Calculated properties

When Ir4Ag3 (space group I4/mmm, #139) is calculated with vdW-DF-cx (remark: doubtful: it includes the strain energy of another functional's geometry), the formation energy is 0.23 eV per atom.